Calculations on Y-doped antipolar orthorhombic Pbca HfO2 with 12.5% Y on the cation sites and 3.12% charge-compensating O vacancies on the O sites (fully relaxed, single Hf28Y4O62 SQS) with HSE06 on r2SCAN+rVV10 geometries (remark: not checked against measurements) yield a calculated E_g (counting any defect levels) of 5.5 eV.

With HSE06 on r2SCAN+rVV10 geometries, we obtain for layered hexagonal (held flat) AlN with Sc on 41.7% of the cation sites (clamped to the wurtzite phase's (0001) plane at 0% biaxial strain, one quasi-random Al28Sc20N48 cell) (remark: this method missed its lab check) a calculated E_g (counting any defect levels) of 2.3 eV.

With HSE06 on r2SCAN+rVV10 geometries, we obtain for the polar Pca2₁ phase of Hf0.5Zr0.5O2 with 6.25 cat.% Al and compensating vacancies on 1.56% of O sites ((001) film, -3% biaxial strain, one Hf15Zr15Al2O63 SQS, lowest-barrier unconstrained switching path found, 32 f.u.) a calculated E_g (at the transition state) of 5.2 eV.

With HSE06 on r2SCAN+rVV10 geometries, we obtain for the 180° polarization domain wall on (11-20) in wurtzite-structure CdS ((11-20) armchair IDB, ε_xx = ε_yy = +3% with z ∥ c) (remark: not checked against measurements; small changes of the gap are unreliable) a calculated E_g (of a single domain, on the supercell's k-mesh) of 2.1 eV, a calculated E_g (with the walls, on the supercell's k-mesh) of 2.1 eV, a valence band maximum relative to that of a single domain of 0.02 eV and a CBM relative to the single-domain CBM of 0.02 eV.

With LDA, we obtain for monoclinic P21/c ZrO2 (in-plane lattice fixed to the polar phase's (001) plane at +3% biaxial strain, most stable orientation of this phase) (remark: not checked against measurements) a calculated E_g of 3.6 eV.

With DD-PBE0 on r2SCAN+rVV10 geometries, we obtain for TiO2:Al (rutile, 2 Al_Ti + 1 V_O in 8 f.u.) (single SQS, zero stress, space group Cm) (remark: not checked against measurements) a calculated E_g of 3.8 eV.

Calculations on Y-substituted Ga0.75Sc0.25N in the rocksalt structure (Y cation-site fraction 2.08%) (fully relaxed, single Ga35Sc12YN48 SQS) with HSE06 on r2SCAN+rVV10 geometries (remark: this method missed its lab check) yield a calculated E_g (counting any defect levels) of 2.6 eV.

Calculations on TiO2 (rutile phase, 8-f.u. supercell, 1 Ti replaced with Zr) ((110) thin film commensurately strained to MoO2, film space group Cm) with DD-PBE0 on r2SCAN+rVV10 geometries (remark: not checked against measurements; for one orientation of the dopants) yield a calculated E_g of 3.5 eV.